First-principles data

1. amorphous oxide of In and Ga in the atomic ratio 1:5, O atom (bonded to 3 Ga; 2.63 Å from the defect) at an O vacancy with one H 3.2 Å away (charge -1; as H on metal; the missing O was bonded to 3 Ga; the metals nearest to the vacant site are Ga at 1.6 Å, In at 1.8 Å, Ga at 2.1 Å, Ga at 3.1 Å and Ga at 3.4 Å): HSE06 on r2SCAN geometries (remark: such values missed their lab check; a learned potential made the glass; metals trap two of the electrons, and in HSE06 such forms are almost never as stable as charge +1) oxygen-17 quadrupolar coupling C_Q 6.04 MHz
2. fluorinated β-Ga₂O₃(010) with 11.6 F/nm², ligand transfer F* + SiCl(CH3)3 → Cl* + SiF(CH3)3, which hands Cl to a top Ga atom (originally bonded to 3 F and 2 O), 1.37 nm² supercell: r2SCAN+rVV10 (remark: this method missed its lab check on barriers; a more strongly bound state lies off this path; the surface is metastable, as it has a lower form) overall barrier including desorption (largest rise from any state to a later one) 0.95 eV
3. amorphous phase of CaMgSi₂O₆, reaction Ca-O + H2 → Ca-H + H-O of one molecule with one Ca-O bond, a single representative Ca–O bond, 2.36 Å, whose attacked Ca has 6 O nearest neighbours and whose leaving O has 1 Si, 1 Mg and 1 Ca at angles of 104° and 129° to it: transition-state theory on r2SCAN+rVV10 (remark: not checked against measurements; a learned potential made the glass; the attacked bond doesn't fully break; no tunnelling or back reaction) log₁₀ A (pre-exponential factor A in s⁻¹, with zero-point correction, 25 °C) 12.2, log₁₀ A (pre-exponential factor A in s⁻¹, with zero-point correction, 400 °C) 12.1, log₁₀ A (pre-exponential factor A in s⁻¹, with zero-point correction, 900 °C) 12.0
4. the reaction SiH2I* → SiH2* + I* on Sc/Si-terminated ScSi(010) (axes c < a < b): harmonic transition-state theory on RPBE//rev-vdW-DF2 (remark: a bond is so stretched that an adsorbate may be little more than its pieces) log₁₀ of the forward rate constant kf (s⁻¹) at 200 °C 11.7, log₁₀ of the forward rate constant kf (s⁻¹) at 300 °C 12.0, log₁₀ of the forward rate constant kf (s⁻¹) at 400 °C 12.1
5. the aqueous cleavage of the Si-N bond of SiF2-NH in the ring SiF2NH(SiH2NH)3 (a cluster model of silicon nitride) by F⁻, 3 further explicit waters, etchant at 1 mol/L, associative path: PBE0-D3(BJ)/SMD//B3LYP-D4 (remark: this method missed its lab check; ωB97M-V's Si-N barriers are far below those from measured etch rates) Δ‡G at 25 °C (greatest increase from the reactants or any preceding local minimum, counting those off the path) 67.0 kJ/mol, common logarithm of the transition-state theory (TST) rate per bond per second in 1 molar etchant at 25 °C 1.1
6. amorphous oxide of In and Ga in the atomic ratio 2:1, In atom (with a share of the trapped electrons; neighbours O at 2.12, 2.19, 2.20 and 2.27 Å; nearest metal In at 2.77 Å; 3.79 Å from the defect) at interstitial H (charge -1; as a hydroxyl; nearest metals In at 2.4 Å, In at 2.5 Å, In at 2.5 Å, In at 2.6 Å and Ga at 3.0 Å): LAK on r2SCAN geometries (remark: such values missed their lab check, which had only other elements; a learned potential made the glass; metals trap two of the electrons, and in HSE06 such forms are almost never as stable as charge +1; includes a lasting rearrangement of the glass) ¹¹⁵In quadrupolar coupling constant C_Q -215 MHz, ηQ 0.12
7. amorphous Al₂O₃ surface at a coverage of 7.2 F atoms per nm², Cl atom (bonded to Cl, and to Al of the surface) of intact adsorbed Cl2, θ = 0.90 nm⁻²: r2SCAN+rVV10 (remark: one small patch, and a learned potential made the glass; the surface is metastable, as it has a lower form) bonded Cl–Cl distance 2.01 Å, Cl(adsorbate)-Al(surface) bond distance 2.63 Å, height z (z = 0 at the top heavy atom of the adsorbate-free surface) 0.6 Å
8. amorphous In-Ga-Zn-O (In:Ga:Zn = 2:3:1), O atom (bonded to 2 In and 1 Ga; 3.44 Å from the defect) at an O vacancy (charge 0; the missing O was bonded to 2 In and 2 Ga; nearest metals Ga at 1.6 Å, In at 2.0 Å, In at 2.2 Å, Ga at 2.2 Å and Zn at 3.5 Å): r²SCAN (remark: such values missed their lab check; a learned potential made the glass) oxygen-17 quadrupolar coupling C_Q 6.16 MHz, ηQ 0.32
9. Al(CH₃)₂ClF* + RuF₄* -> Ru(CH₃)F₄* + Al(CH₃)ClF* on Al/Ru-terminated RuAl (110): rev-vdW-DF2 (remark: this method missed its lab check; an adsorbate has partly split; only an estimate, as no saddle converged; further bonds break past the saddle) Ea relative to separately adsorbed reactants 1.08 eV
10. aqueous-phase oxidation of the germanium–silicon bond in Ge(SiH₃)₂(OH)-SiH₃ (a model cluster for SiGe) using H₂O₂ as the oxidant along with HCl, 3 more explicit waters, c(etchant) = 1 mol/L, etchant preassembled, oxidation in multiple steps: ωB97M-V/C-PCM//B3LYP-D4 (remark: this method missed its lab check) Gibbs free energy of the product complex relative to the separated reactants at 25 °C -445.7 kJ/mol
11. clean monoclinic ZrO₂(1̄11) surface, N atom (bonded to H and 2 C, and to Zr of the surface) of intact adsorbed HNMe2, θ = 0.75 nm⁻²: PBEsol ΔSCF on r2SCAN+rVV10 geometries (remark: its lab check passed, but had no case like this) BE(N 1s) relative to E_vac of the surface prior to adsorption (single-line experimental calibration) 405.12 eV
12. reaction Mo(C6H6)2(g) + 2/3 Si3H8(g) → MoSi2(s) + C6H6(g) + 3 C2H2(g) + 8/3 H2(g): RPBE//rev-vdW-DF2 (remark: this method missed its lab check, putting depositions too far uphill) reaction energy (electronic) 3.25 eV, ΔG at 200 °C with each gas at 1 bar -0.46 eV, ΔG at 300 °C with each gas at 1 bar -1.15 eV, ΔG at 400 °C with each gas at 1 bar -1.85 eV
13. Si vacancy with 2 N in place of 2 C beside it near the interface of nitrided SiO2 on the polar faces of 4H-SiC, 3.2 Å deep on the 4H-SiC side of interface 1, nitrided SiO₂/Si-face 4H-SiC(0001): HSE06 (remark: one site in one model; this method missed its lab check) thermodynamic charge-state transition energy (-1/-2) measured from the valence band top of 4H-SiC 2.20 eV
14. H at an interstitial site in amorphous In-Ti oxide (In:Ti = 5:1 at. ratio), simulation cell of 155 atoms, sample ID 1, Fermi level at the conduction band bottom, energies vs. ½H₂: r²SCAN (remark: a learned potential made the glass; the activation energy is too high, to judge by measurements on In-Ga-Zn oxides) E_form,min + E_mig (long-range), charge +1 -0.01 eV
15. gaseous Ni(EtCp)H, name: (ethylcyclopentadienyl)hydridonickel: binary-encounter-Bethe (BEB) theory on G0W0 levels//ωB97X-D3(BJ) (remark: not checked against measurements) total electron ionization (EI) cross-section maximum 20.7 Å², electron energy E_max at peak ionization cross section 82 eV
16. monoclinic Al7 B1 N8 (space group Cm, no. 8), substitutional Co impurity at the Al site, ordered alloy, 4b site with 4 N nearest neighbors at an average distance of 1.90 Å, chemical potentials set to those of the pure elements: rev-vdW-DF2 with HSE06 band edges (remark: not checked against measurements) ΔHf (EF = E_VBM + Eg/2) 4.68 eV, ground-state defect charge for EF − EV = Eg/2 -1 e